DFT results

Formula & Case & Method & Remark & Result \\
\hline
gaseous AlMeBr & name: bromo(methyl)aluminium & ωB97X-D3(BJ) & - & Al partial atomic charge (Hirshfeld) 0.37 e; Hirshfeld charge of the methyl ligand -0.15 e; Br partial atomic charge (Hirshfeld) -0.22 e; Hirshfeld spin population ρ$_{spin}$(Al) 0.76; Hirshfeld spin population of the methyl group 0.15; Hirshfeld spin population ρ$_{spin}$(Br) 0.10 \\
Al + Re system (two neutral atoms in free space) & lowest electronic state found, relative to the separated-atom limit & scalar-relativistic MP2 & not checked against measurements; lacks spin-orbit coupling, which matters here & V(r = 1.5 Å) 13.26 eV; V(r = 1.6 Å) 8.273 eV; V(r = 1.8 Å) 2.782 eV; V(r = 2 Å) 0.572 eV; V(r = 2.2 Å) -0.103 eV \\
reaction MoHCp(CO)3* → MoH(CO)3* + (Cp)* on Mo(110) & - & rev-vdW-DF2 & this method puts whole depositions too far uphill & energy of reaction with all species adsorbed separately -0.20 eV \\
free-standing (101)-oriented film of polar orthorhombic HfO$_{2}$ (Pmn21, 6 cation layers thick) & indexed on a 3.4 × 5.1 × 3.8 Å cell, 1×2 cell, with 1 × (O²⁻ added on the positive face and O²⁻ taken off on the negative face) per 52 Å² cell & LDA on r2SCAN+rVV10 geometries & not checked against measurements; includes the effect of the field from its faces' net charge; it may have no barrier to the lower form; rough, as the bare film leaves this phase; only metastable & ΔE per added surface charge pair vs. the bare slab (ΔE < 0 is favorable) 3.240 eV \\
P42/mnm phase of SnO$_{2}$ containing 1.7×10²¹ germanium atoms per cm³ in place of 6.25% of its tin atoms & periodic dopants in the neutral charge state, lattice vectors of the r2SCAN-relaxed undoped host, spin-orbit effects omitted & LAK on r2SCAN geometries & not checked against measurements & impurity scattering potential for electrons (rms matrix element times cell volume) at q = 0.82 Å⁻¹ and 1.90 eV from the conduction band edge 10 eV Å³ \\
diamond (carbon) & Rh$_{C}$ center, energetically preferred configuration in each charge state & DD-r2SCAN & the spin is unsure & (-/0) acceptor level above the valence band 4.42 eV; pressure dependence of the (0/-1) level above E$_{V}$, d(E$_{T}$ − E$_{V}$)/dP 4 meV/GPa; pressure coefficient of the (0/-1) transition level relative to the conduction band, as depth below the CBM 1 meV/GPa \\
gaseous Ni(OMe) & name: methoxonickel & binary-encounter-Bethe (BEB) theory on Hartree-Fock orbitals with an ωB97M-V threshold & not checked against measurements; Hartree-Fock's electronic state may differ from DFT's & 8 eV total electron ionisation (EI) cross-section 0.00176 Å²; 10 eV total electron ionisation (EI) cross-section 0.346 Å²; 12 eV total electron ionisation (EI) cross-section 0.793 Å²; 15 eV total electron ionisation (EI) cross-section 1.59 Å²; 20 eV total electron ionisation (EI) cross-section 3.02 Å²; 30 eV total electron ionisation (EI) cross-section 5.18 Å² \\
zinc blende indium phosphide & Ge$_{In}$ center, charge state +1, free-carrier scattering neglected, defect concentration 1 × 10²⁰ cm⁻³ & PBEsol (partly with r2SCAN force constants) + T-matrix and Boltzmann transport & the same calculation in r2SCAN missed its lab check on dopants that give free carriers; the defect's scattering is probably a little low & phonon heat conductivity at a temperature of 200 K 45.7 W/m·K; phonon heat conductivity at a temperature of 400 K 22.9 W/m·K; phonon heat conductivity at a temperature of 600 K 14.4 W/m·K \\